## Ba3P (space group R-3m)
r2SCAN+rVV10 results
formation energy per atom: -0.8 eV/atom

## Ni2Zn (space group C2/m)
r2SCAN results
formation energy per atom: -0.1 eV/atom

## C11H10N4 (space group P-1)
r2SCAN+rVV10 results
formation energy per atom: 0.0 eV/atom

## CaCl18Cs2Ta6 (space group R-3)
r2SCAN results
formation energy per atom: -1.8 eV/atom